DFT results

- Bi3S4 (R-3m): r2SCAN+D3(BJ) formation energy per atom -0.4 eV/atom
- ordered In0.875Ga0.125Se0.625S0.375 (Pm): r2SCAN+D3(BJ) formation energy per atom -0.7 eV/atom
- ScAl2Si (I-4m2): r2SCAN+D3(BJ) formation energy per atom -0.4 eV/atom
- Cu9AlIn2 (Immm): r2SCAN formation energy per atom 0.0 eV/atom
- NbCoTe2 (Cmce), sheet, 1 layer: MACE-MPA-0 (machine-learned potential) (remark: doubtful: it includes the strain energy of another functional's geometry) formation energy per atom -0.4 eV/atom
- La2AlSi (Amm2): PBEsol+SOC formation energy per atom -0.6 eV/atom
- V3W2Al (P4/mmm): r2SCAN+D3(BJ) formation energy per atom -0.1 eV/atom
- RhPtGe2 (Pmn21): PBEsol formation energy per atom -0.6 eV/atom
- Mg2Pd5PtB (I4mm): r2SCAN formation energy per atom -0.6 eV/atom
- PtSn2Nb2S10 (Cm): r2SCAN+D3(BJ) formation energy per atom -0.8 eV/atom
- Sr2Mg2GaSn (P21/m): optB86b-vdW (remark: doubtful: it includes the strain energy of another functional's geometry) formation energy per atom -0.5 eV/atom
- ordered Ta1.5Nb1.5Co2Cu (I4/mmm): BEEF-vdW (remark: doubtful: it includes the strain energy of another functional's geometry) formation energy per atom 0.0 eV/atom
- MgLaAgIn (F-43m): OFR2 (remark: doubtful: it includes the strain energy of another functional's geometry) formation energy per atom -0.4 eV/atom
- Y3PtZn2 (P-3m1): PET-OMAD-S (machine-learned potential) formation energy per atom -0.7 eV/atom
- IrIn2 (I4/mcm): r2SCAN formation energy per atom -0.2 eV/atom
- Nb5Co (Cmmm): MACE-MPA-0 (machine-learned potential) formation energy per atom 0.0 eV/atom